DFT results

compound, space group, case, theory, result
TaPt2S3Se3, P3m1, "neutral S_Se (site 2 of 3), 36-atom cell", r²SCAN+D3(BJ), "near-Fermi-level density of states (DOS, window half-width ≈ 0.4 eV) 0.225 states/eV per atom"
ZrNb3N4, P-6m2, "neutral V_N (next to 6 Nb), 32-atom cell", DFT (PBEsol), "near-Fermi-level density of states (DOS, window half-width ≈ 0.4 eV) 0.367 states/eV per atom"
Ca2Pt3Cu, R-3m, "Mn_Cu, 1 in 4", r2SCAN meta-GGA, "near-Fermi-level density of states (DOS, window half-width ≈ 0.4 eV) 0.454 states/eV per atom; spin polarisation in the vicinity of the Fermi level 0.71 %; net spin magnetisation per cell 4.284 μ_B; largest single-site spin moment (m_max) 4.005 μ_B"
WTiO4, P21, -, DFT (PBEsol), "near-Fermi-level density of states (DOS, window half-width ≈ 0.4 eV) 0.390 states/eV per atom"